{"compound": "InGaZnO₄ in the amorphous phase", "system": "O atom (bonded to 2 In, 1 Ga and 1 Zn; 3.98 Å from the defect) at interstitial H (charge -1; as H on metal; nearest metals In at 1.8 Å, In at 1.8 Å, Ga at 2.7 Å, Ga at 3.1 Å and In at 3.2 Å)", "method": "LAK on r2SCAN geometries", "remark": "such values missed their lab check; a learned potential made the glass; usually not the lowest form at this charge", "quadrupole coupling C_Q of ¹⁷O [MHz]": 2.34}